- monoclinic Tl4ZrS4 in C2/m, no. 12, Tl-site Cs (4-fold site), substitution level 1/12: LDA (remark: doubtful: it includes the strain energy of another functional's geometry) substitution energy -1.36 eV
- monoclinic ordered RhGe0.75Si0.25 in Pm, no. 6, Ge-site As (site 3 of 3), substitution level 1/12: r²SCAN substitution energy -0.17 eV
- tetragonal HfTa4C5 in I4/m, no. 87, C-site B (next to 2 Hf and 4 Ta), substitution level 1/15: HSE06 (remark: doubtful: it includes the strain energy of another functional's geometry) substitution energy 0.30 eV
- monoclinic ordered In0.4Ga0.6P0.4As0.6 in Cm, no. 8, In-site Zn (next to 3 As and 1 P), substitution level 1/6: vdW-DF3-opt2 (remark: doubtful: it includes the strain energy of another functional's geometry) substitution energy 0.00 eV
- tetragonal Ti4IrAu in P4/mmm, no. 123, Ir-site Cu, substitution level 1/4: optPBE-vdW substitution energy 1.70 eV
- rhombohedral Y3Sc3In2N8 in R-3m, no. 166, N-site O (site 3 of 4), substitution level 1/24: LDA (remark: doubtful: it includes the strain energy of another functional's geometry) substitution energy -2.97 eV
- In2Si2O7 in Fd-3m, Cd substituting for In, 1 in 8: MS1 (remark: doubtful: it includes the strain energy of another functional's geometry) substitution energy 2.59 eV
- Zn2SeTe in Pmm2, Cl substituting for Se (site 2 of 2), 1 in 6: HSE06 (remark: doubtful: it includes the strain energy of another functional's geometry) substitution energy 1.60 eV
- wurtzite-stannite Cu2CdSiSe4, Cu-site As, substitution level 1/8: SG4 substitution energy 1.97 eV
- PrRu2P2 in I4/mmm, Y substituting for Pr, 1 in 5: r²SCAN substitution energy 0.47 eV
- tetragonal CaNiGe in P4/nmm, no. 129, Ge-site In, substitution level 1/8: GGA-PBEsol substitution energy 0.83 eV
- monoclinic ordered BeGeP0.5As1.5 in C2, no. 5, Ge-site Pb, substitution level 1/8: PET-OMAD-S (machine-learned potential) substitution energy 1.03 eV
- tetragonal Mg8YZn4 in I4/mmm, no. 139, Mg-site Cu (14-fold site), substitution level 1/32: PET-OMAD-S (machine-learned potential) substitution energy 0.33 eV
- cubic NbVF6 in Fm-3m, no. 225, Nb-site Hf, substitution level 1/4: LDA (remark: not the ground state) substitution energy -3.99 eV
- tetragonal NaBGeO4 in I-4, no. 82, Na-site Zn, substitution level 1/8: HSE06 (remark: doubtful: it includes the strain energy of another functional's geometry) substitution energy 4.26 eV
- wurtzite-stannite Cu2HgSiS4, Si-site Sn, substitution level 1/4: LDA (remark: doubtful: it includes the strain energy of another functional's geometry) substitution energy 1.25 eV
- rhombohedral AcCd2BiO6 in R3, no. 146, Cd-site Ag (site 2 of 2), substitution level 1/6: r²SCAN substitution energy 2.94 eV
- cubic PtZn3 in Pm-3m, no. 221, Pt-site Co, substitution level 1/8: r2SCAN+rVV10 substitution energy 1.74 eV
- monoclinic InAl2N2As in Cm, no. 8, N-site P (site 1 of 4), substitution level 1/12: optB88-vdW (remark: doubtful: it includes the strain energy of another functional's geometry) substitution energy 1.01 eV
- Mg6ZrO8 in Fm-3m, P substituting for O (5-fold site), 1 in 32: HSE06 substitution energy 7.22 eV
- rhombohedral Ag5Sn in R32, no. 155, Ag-site Mg (next to 10 Ag and 2 Sn), substitution level 1/20: r2SCAN+SOC (remark: doubtful: it includes the strain energy of another functional's geometry) substitution energy -0.48 eV
- rhombohedral GeBi2Te4 in R-3m, no. 166, Ge-site Ta, substitution level 1/4: PET-OMat-S (machine-learned potential) (remark: doubtful: it includes the strain energy of another functional's geometry) substitution energy 1.09 eV
- rhombohedral ordered Ge0.5Si5.5C in R3m, no. 160, C-site O (site 1 of 2), substitution level 1/6: r²SCAN substitution energy -4.21 eV
- trigonal ZrTaC2 in P3m1, no. 156, Ta-site Pb (site 2 of 3), substitution level 1/9: r2SCAN+SOC (remark: doubtful: it includes the strain energy of another functional's geometry) substitution energy 7.96 eV